Relaxed structures from a DFT study of P on S's site at the S core of the 30° Shockley partial in ZnS (F-43m)

They can include metastable forms and reference structures, such as a clean host or a free molecule. Learned potentials proposed many of the starting structures, and made any amorphous part.

The host after the guest has left (288 S and 288 Zn atoms), relaxed in r2SCAN:
576
Lattice="20.4859 -18.6917 0.9476 19.2474 18.6917 -1.1336 0 0 15.2456" pbc="T T T"
Zn 12.667 9.669 -0.478
Zn 25.899 9.774 -0.506
S 12.695 12.032 -0.467
S 25.904 12.085 -0.459
S 21.542 5.832 -0.367
Zn 17.067 6.539 -0.379
Zn 23.719 6.64 -0.418
S 17.087 8.893 -0.406
S 23.711 8.961 -0.431
Zn 19.286 9.691 -0.392
S 19.317 12.031 -0.368
Zn 14.915 12.787 -0.388
Zn 21.52 12.837 -0.388
Zn 21.592 3.504 -0.285
S 21.565 15.17 -0.321
Zn 17.189 15.926 -0.291
S 24.029 -0.395 -0.075
Zn 19.603 0.378 -0.086
Zn 26.153 0.449 -0.104
S 17.452 -0.411 -0.043
S 22.014 -3.5 0.105
Zn 17.562 -2.733 0.13
Zn 24.2 -2.733 0.117
S 15.409 -3.545 0.249
S 28.755 -3.435 0.217
Zn 15.455 -5.845 0.304
Zn 28.738 -5.822 0.297
S 11.076 -9.704 0.504
S 13.269 -6.647 0.467
Zn 30.996 -2.778 0.543
Zn 8.866 -5.824 0.596
S 35.45 -3.554 0.633
Zn 11.067 -2.698 0.582
S 8.863 -3.52 0.673
Zn 4.527 -2.709 0.77
S 31.184 -0.399 0.819
S 37.78 -0.422 0.771
Zn 9.027 0.36 0.828
Zn 35.612 0.376 0.816
S 11.12 -0.452 0.891
S 4.606 -0.373 0.879
Zn 2.436 0.407 0.929
S 35.744 2.704 1
S 9.247 2.715 1.122
Zn 4.812 3.528 1.078
Zn 31.467 3.606 1.127
S 31.441 5.899 1.203
Zn 7.1 6.627 1.203
Zn 29.258 0.633 1.321
Zn 11.527 3.332 1.324
S 11.536 5.742 1.342
S 29.252 2.877 1.355
Zn 27.012 6.696 1.369
S 13.769 8.882 1.432
S 27.008 8.998 1.389
S 18.218 5.801 1.532
S 24.845 5.863 1.485
Zn 13.746 6.513 1.457
Zn 20.406 6.594 1.535
S 20.404 8.929 1.512
Zn 15.976 9.661 1.495
Zn 22.597 9.734 1.48
S 16.01 12.013 1.517
S 22.614 12.061 1.511
Zn 18.22 12.803 1.541
Zn 24.815 12.871 1.457
S 16.076 2.662 1.552
S 22.727 2.722 1.629
Zn 18.251 3.458 1.606
Zn 24.874 3.548 1.557
S 18.271 15.145 1.609
Zn 20.485 15.953 1.593
S 14.197 -0.501 1.829
S 20.741 -0.401 1.833
S 27.328 -0.377 1.83
Zn 22.894 0.398 1.813
Zn 16.281 0.314 1.868
S 23.073 -15.947 2.026
S 18.698 -3.515 2.041
S 25.361 -3.478 2.04
Zn 20.871 -2.73 1.999
Zn 18.705 -15.182 2.072
S 18.761 -12.854 2.149
S 25.362 -12.819 2.1
Zn 20.966 -12.055 2.108
S 20.986 -9.721 2.137
Zn 23.188 -8.938 2.124
S 23.188 -6.597 2.098
Zn 18.747 -5.837 2.122
Zn 25.388 -5.832 2.122
Zn 27.568 -2.745 2.085
Zn 14.407 -12.04 2.243
S 27.612 -9.708 2.167
Zn 16.588 -8.95 2.204
S 16.566 -6.638 2.205
S 29.85 -6.601 2.219
Zn 14.307 -2.727 2.193
S 14.389 -9.734 2.305
Zn 29.834 -8.973 2.254
Zn 9.968 -8.927 2.425
Zn 12.166 -5.859 2.391
Zn 32.079 -5.889 2.382
S 9.955 -6.626 2.485
S 12.143 -3.578 2.454
S 32.118 -3.523 2.45
Zn 34.361 -2.78 2.542
Zn 7.813 -2.7 2.598
S 5.595 -3.5 2.664
S 7.86 -0.377 2.722
S 34.488 -0.43 2.71
Zn 32.359 0.426 2.748
Zn 38.889 0.383 2.686
S 1.331 -0.398 2.827
Zn 5.715 0.419 2.797
Zn 34.695 3.52 2.917
S 32.48 2.735 3.016
S 5.904 2.757 2.981
Zn 8.156 3.496 3.024
S 8.197 5.851 3.109
Zn 30.344 6.684 3.125
Zn 10.44 6.545 3.234
S 10.45 8.922 3.22
S 12.7 2.637 3.269
Zn 28.112 3.646 3.273
S 28.136 5.931 3.263
Zn 12.667 9.664 3.33
Zn 25.898 9.771 3.305
S 12.695 12.028 3.343
Zn 14.905 3.4 3.426
S 14.885 5.767 3.377
S 21.541 5.832 3.443
Zn 17.081 6.552 3.431
Zn 23.718 6.639 3.393
S 17.091 8.902 3.405
S 23.709 8.96 3.38
Zn 19.29 9.695 3.419
S 19.317 12.034 3.443
S 25.902 12.082 3.352
Zn 14.915 12.785 3.422
Zn 21.52 12.838 3.423
Zn 12.879 0.255 3.507
S 19.422 2.708 3.528
S 26.003 2.753 3.468
Zn 21.59 3.504 3.523
S 21.564 15.171 3.491
Zn 17.188 15.925 3.521
S 24.03 -0.395 3.735
Zn 19.616 0.38 3.728
Zn 26.154 0.449 3.707
S 17.474 -0.418 3.774
Zn 21.988 -15.169 3.937
S 22.014 -3.5 3.915
Zn 17.569 -2.736 3.947
Zn 24.2 -2.733 3.927
S 19.776 -15.974 3.971
S 22.055 -12.832 4.008
Zn 24.268 -12.047 4.007
S 24.298 -9.702 4.031
Zn 19.88 -8.945 4.045
S 19.868 -6.617 4.027
S 26.524 -6.576 4.037
Zn 22.058 -5.836 3.999
S 28.755 -3.435 4.028
S 15.474 -12.854 4.138
Zn 17.68 -12.062 4.063
S 17.685 -9.741 4.104
Zn 26.509 -8.934 4.066
Zn 15.456 -5.862 4.124
Zn 28.738 -5.823 4.108
S 15.421 -3.564 4.078
Zn 13.287 -8.952 4.225
S 11.075 -9.708 4.317
S 13.268 -6.654 4.281
Zn 8.864 -5.831 4.405
S 35.45 -3.555 4.444
Zn 30.995 -2.778 4.354
Zn 11.062 -2.716 4.359
S 8.859 -3.529 4.484
Zn 4.527 -2.708 4.582
S 31.183 -0.399 4.631
S 37.78 -0.423 4.583
Zn 9.039 0.384 4.612
Zn 35.613 0.375 4.627
S 11.102 -0.483 4.697
S 4.604 -0.373 4.694
Zn 2.435 0.407 4.741
S 35.744 2.704 4.812
S 9.263 2.728 4.931
Zn 4.812 3.528 4.888
Zn 31.467 3.606 4.939
S 31.441 5.899 5.016
Zn 7.101 6.627 5.01
Zn 29.258 0.634 5.133
Zn 11.541 3.364 5.14
S 29.252 2.878 5.167
S 11.54 5.759 5.157
Zn 27.013 6.697 5.18
S 13.771 8.89 5.245
S 27.009 8.999 5.2
S 18.225 5.809 5.345
S 24.846 5.864 5.296
Zn 13.753 6.523 5.269
Zn 20.413 6.599 5.347
S 20.408 8.933 5.324
Zn 15.979 9.665 5.307
Zn 22.601 9.737 5.291
S 16.011 12.017 5.329
S 22.617 12.064 5.322
Zn 24.818 12.875 5.267
S 16.093 2.68 5.368
S 22.728 2.723 5.439
Zn 18.271 3.467 5.419
Zn 24.875 3.55 5.368
Zn 18.221 12.805 5.352
S 18.273 15.147 5.421
Zn 20.486 15.954 5.406
S 14.197 -0.456 5.638
S 20.751 -0.401 5.647
S 27.327 -0.376 5.642
Zn 22.902 0.4 5.626
Zn 16.317 0.342 5.658
S 23.072 -15.947 5.838
Zn 20.877 -2.731 5.812
Zn 18.705 -15.182 5.884
S 25.362 -12.819 5.91
Zn 20.965 -12.055 5.919
S 20.986 -9.721 5.948
Zn 23.187 -8.938 5.935
S 23.188 -6.596 5.909
Zn 18.751 -5.841 5.936
Zn 25.387 -5.83 5.933
S 18.706 -3.519 5.857
S 25.361 -3.477 5.851
Zn 27.567 -2.744 5.896
S 18.76 -12.854 5.96
S 27.612 -9.708 5.976
Zn 16.589 -8.955 6.02
S 16.57 -6.644 6.024
S 29.851 -6.602 6.028
Zn 14.291 -2.731 5.97
Zn 14.407 -12.039 6.056
S 14.389 -9.734 6.12
Zn 29.835 -8.976 6.06
Zn 9.969 -8.924 6.236
Zn 12.169 -5.856 6.202
Zn 32.079 -5.89 6.191
S 9.958 -6.623 6.297
S 12.138 -3.571 6.26
S 32.118 -3.523 6.261
Zn 34.36 -2.78 6.352
Zn 7.818 -2.69 6.403
S 5.601 -3.496 6.475
S 7.874 -0.366 6.521
S 34.488 -0.43 6.521
Zn 38.89 0.383 6.498
S 1.332 -0.398 6.641
Zn 5.724 0.42 6.605
Zn 32.359 0.427 6.559
Zn 34.696 3.52 6.728
S 32.48 2.736 6.827
S 5.908 2.759 6.79
Zn 8.159 3.501 6.829
S 8.197 5.856 6.919
Zn 30.344 6.688 6.937
Zn 10.438 6.555 7.046
S 10.449 8.929 7.031
S 12.706 2.65 7.088
Zn 28.113 3.649 7.085
S 28.137 5.934 7.075
Zn 12.668 9.67 7.142
Zn 25.901 9.775 7.116
Zn 14.916 3.408 7.243
S 14.888 5.773 7.19
Zn 17.086 6.557 7.242
Zn 23.722 6.642 7.204
S 17.094 8.906 7.217
S 23.713 8.963 7.192
Zn 19.294 9.698 7.23
S 12.695 12.032 7.155
S 25.905 12.086 7.163
Zn 14.915 12.788 7.234
Zn 21.523 12.84 7.235
Zn 12.848 0.282 7.339
S 19.429 2.711 7.342
S 26.003 2.755 7.28
Zn 21.597 3.506 7.336
S 21.545 5.835 7.255
S 19.32 12.037 7.255
S 21.569 15.173 7.302
Zn 17.189 15.927 7.332
Zn 19.622 0.383 7.535
Zn 26.156 0.45 7.52
S 17.474 -0.413 7.572
S 24.032 -0.394 7.55
Zn 21.988 -15.168 7.748
S 22.017 -3.5 7.729
Zn 24.203 -2.732 7.74
S 19.776 -15.974 7.782
S 22.055 -12.832 7.819
Zn 24.267 -12.046 7.817
S 24.298 -9.701 7.841
S 19.871 -6.617 7.841
S 26.524 -6.574 7.848
Zn 22.061 -5.836 7.812
S 28.755 -3.434 7.839
Zn 17.571 -2.735 7.753
S 15.475 -12.854 7.95
Zn 17.681 -12.063 7.876
S 17.687 -9.742 7.918
Zn 19.882 -8.946 7.858
Zn 26.509 -8.933 7.875
Zn 15.455 -5.849 7.93
Zn 28.738 -5.82 7.916
S 15.413 -3.545 7.87
Zn 13.287 -8.944 8.038
S 11.077 -9.703 8.129
S 13.268 -6.642 8.096
Zn 8.866 -5.825 8.214
Zn 30.996 -2.777 8.164
Zn 11.06 -2.704 8.164
S 35.45 -3.553 8.256
S 8.861 -3.521 8.292
Zn 4.531 -2.706 8.393
S 31.184 -0.399 8.442
S 37.78 -0.422 8.395
Zn 9.039 0.393 8.414
Zn 35.612 0.376 8.439
S 11.099 -0.477 8.547
S 4.612 -0.371 8.504
Zn 2.44 0.408 8.553
S 35.744 2.704 8.623
S 9.263 2.735 8.74
Zn 4.812 3.53 8.695
Zn 31.467 3.608 8.75
S 31.442 5.901 8.827
Zn 7.097 6.632 8.818
Zn 29.259 0.635 8.945
S 29.252 2.88 8.978
Zn 11.539 3.374 8.955
S 11.54 5.767 8.968
Zn 27.015 6.701 8.992
S 27.012 9.005 9.012
S 24.847 5.867 9.108
Zn 13.753 6.53 9.08
S 13.772 8.895 9.056
S 20.411 8.936 9.135
Zn 15.98 9.669 9.118
Zn 22.604 9.74 9.103
S 16.012 12.019 9.14
S 22.621 12.067 9.134
Zn 24.821 12.878 9.079
S 16.099 2.685 9.183
Zn 18.278 3.472 9.232
Zn 24.877 3.552 9.18
S 18.229 5.813 9.156
Zn 20.417 6.602 9.159
Zn 18.222 12.807 9.164
S 18.274 15.148 9.232
Zn 20.487 15.955 9.216
S 22.729 2.724 9.253
S 14.215 -0.453 9.4
Zn 22.899 0.401 9.439
S 20.745 -0.399 9.46
S 27.329 -0.376 9.454
Zn 16.336 0.349 9.465
S 23.073 -15.947 9.648
Zn 20.876 -2.729 9.623
Zn 18.706 -15.182 9.695
S 25.361 -12.817 9.721
Zn 20.967 -12.055 9.731
Zn 23.189 -8.938 9.747
S 23.19 -6.596 9.722
Zn 18.751 -5.837 9.746
Zn 25.389 -5.831 9.745
S 18.702 -3.513 9.666
S 25.363 -3.477 9.663
Zn 27.569 -2.744 9.708
S 18.762 -12.854 9.772
S 20.988 -9.721 9.76
S 27.611 -9.703 9.786
Zn 16.589 -8.948 9.829
S 16.569 -6.635 9.83
S 29.85 -6.595 9.839
Zn 14.297 -2.73 9.778
Zn 14.408 -12.037 9.867
S 14.39 -9.731 9.93
Zn 29.832 -8.965 9.868
Zn 9.971 -8.917 10.048
Zn 32.08 -5.887 10.003
Zn 12.169 -5.838 10.018
S 9.961 -6.613 10.109
S 12.135 -3.547 10.078
S 32.118 -3.521 10.073
Zn 34.361 -2.779 10.164
Zn 7.823 -2.685 10.213
S 5.607 -3.491 10.287
S 7.884 -0.358 10.336
S 34.488 -0.429 10.333
Zn 38.891 0.384 10.309
Zn 5.727 0.421 10.418
Zn 32.359 0.427 10.371
S 1.333 -0.397 10.45
Zn 34.696 3.521 10.539
S 32.48 2.736 10.638
S 5.904 2.761 10.6
Zn 8.148 3.511 10.631
S 8.194 5.864 10.727
Zn 30.345 6.69 10.748
Zn 10.428 6.579 10.845
S 10.447 8.945 10.839
S 12.71 2.66 10.899
Zn 28.113 3.65 10.897
S 28.137 5.936 10.886
Zn 25.903 9.78 10.928
S 14.889 5.782 11.001
Zn 23.722 6.644 11.017
S 17.095 8.909 11.028
S 23.715 8.966 11.004
Zn 12.669 9.673 10.955
Zn 19.295 9.699 11.042
S 12.696 12.035 10.967
S 25.911 12.094 10.975
Zn 14.916 12.789 11.046
Zn 21.524 12.841 11.046
S 26.004 2.755 11.092
Zn 14.918 3.423 11.053
Zn 21.596 3.507 11.149
S 21.545 5.836 11.068
Zn 17.089 6.561 11.054
S 19.321 12.038 11.066
S 21.568 15.174 11.113
Zn 17.189 15.927 11.144
Zn 12.959 0.299 11.151
S 19.427 2.711 11.157
Zn 19.612 0.382 11.349
Zn 26.154 0.45 11.331
S 17.46 -0.408 11.392
S 24.03 -0.394 11.361
S 22.016 -3.499 11.54
S 19.777 -15.973 11.593
Zn 21.989 -15.168 11.559
S 22.057 -12.832 11.631
Zn 24.269 -12.047 11.629
Zn 22.061 -5.835 11.623
Zn 17.57 -2.732 11.566
Zn 24.202 -2.732 11.551
Zn 17.681 -12.061 11.686
S 17.687 -9.74 11.727
S 24.299 -9.702 11.654
Zn 19.882 -8.945 11.669
Zn 26.51 -8.934 11.689
S 19.871 -6.616 11.651
S 26.525 -6.575 11.66
Zn 15.457 -5.845 11.741
Zn 28.739 -5.821 11.731
S 15.411 -3.54 11.681
S 28.756 -3.434 11.651
S 15.476 -12.853 11.76
Zn 13.288 -8.942 11.848
S 11.078 -9.7 11.94
S 13.269 -6.64 11.904
Zn 8.873 -5.813 12.027
Zn 30.996 -2.777 11.976
Zn 11.084 -2.709 12.014
S 35.45 -3.552 12.067
S 8.876 -3.502 12.106
Zn 4.531 -2.705 12.204
S 37.78 -0.421 12.206
Zn 8.994 0.425 12.247
Zn 35.613 0.376 12.25
S 4.61 -0.37 12.313
S 11.106 -0.418 12.319
S 31.184 -0.399 12.253
Zn 2.438 0.408 12.363
S 35.744 2.704 12.434
S 9.252 2.756 12.546
Zn 4.813 3.53 12.51
Zn 31.467 3.608 12.561
S 31.442 5.9 12.638
Zn 7.101 6.629 12.635
Zn 11.523 3.444 12.741
Zn 29.258 0.634 12.756
S 29.252 2.879 12.789
S 11.531 5.808 12.766
Zn 27.014 6.701 12.803
S 27.011 9.004 12.823
S 24.847 5.866 12.919
Zn 13.757 6.53 12.897
S 13.773 8.895 12.869
S 20.408 8.934 12.947
Zn 15.981 9.668 12.932
Zn 22.601 9.738 12.915
S 22.619 12.065 12.945
Zn 24.819 12.876 12.891
S 16.09 2.686 12.991
Zn 18.272 3.471 13.048
Zn 24.875 3.551 12.992
S 18.223 5.81 12.969
Zn 20.412 6.6 12.971
S 16.013 12.018 12.952
Zn 18.222 12.806 12.975
S 18.273 15.147 13.043
Zn 20.486 15.955 13.027
S 22.728 2.723 13.065
S 14.196 -0.45 13.209
Zn 22.895 0.4 13.249
S 20.741 -0.4 13.27
S 27.328 -0.376 13.265
Zn 16.315 0.361 13.294
Zn 20.874 -2.73 13.434
S 23.073 -15.946 13.46
Zn 18.706 -15.182 13.506
S 25.363 -12.818 13.534
Zn 20.966 -12.055 13.542
S 23.189 -6.596 13.533
S 18.701 -3.514 13.476
S 25.362 -3.478 13.475
Zn 27.568 -2.745 13.52
S 18.762 -12.853 13.583
S 20.987 -9.721 13.571
S 27.613 -9.707 13.601
Zn 16.589 -8.949 13.639
Zn 23.189 -8.938 13.558
S 16.568 -6.636 13.639
Zn 18.75 -5.837 13.557
Zn 25.389 -5.831 13.557
Zn 14.299 -2.723 13.6
Zn 14.408 -12.038 13.677
S 14.39 -9.732 13.739
Zn 29.834 -8.971 13.688
S 29.851 -6.598 13.653
Zn 32.08 -5.887 13.816
Zn 12.169 -5.847 13.827
Zn 9.97 -8.917 13.859
S 9.959 -6.613 13.919
S 12.142 -3.554 13.899
S 32.118 -3.522 13.885
Zn 34.361 -2.779 13.976
Zn 7.818 -2.69 14.032
S 5.603 -3.494 14.097
S 7.873 -0.365 14.149
S 34.488 -0.43 14.144
Zn 38.89 0.384 14.12
Zn 5.719 0.421 14.231
Zn 32.359 0.427 14.182
S 1.332 -0.397 14.261
Zn 12.306 0.273 14.37
S 32.48 2.736 14.449
S 5.904 2.759 14.413
Zn 34.696 3.52 14.35
Zn 8.154 3.501 14.463
S 8.196 5.856 14.545
S 12.635 2.64 14.646
Zn 30.344 6.687 14.559
Zn 28.113 3.648 14.708
S 28.136 5.933 14.697
Zn 10.435 6.558 14.681
S 10.448 8.931 14.657
S 14.87 5.74 14.811
S 26.003 2.754 14.903
Zn 14.87 3.355 14.862
S 19.423 2.707 14.967
S 19.777 -15.973 15.405
Zn 21.989 -15.168 15.371
S 22.056 -12.832 15.443
Zn 24.269 -12.047 15.441
Zn 22.059 -5.836 15.434
Zn 17.681 -12.062 15.497
S 17.686 -9.74 15.537
S 24.299 -9.702 15.465
Zn 19.881 -8.944 15.48
Zn 26.51 -8.935 15.501
S 19.869 -6.616 15.462
S 26.525 -6.576 15.472
S 15.475 -12.854 15.571
Zn 13.288 -8.947 15.657
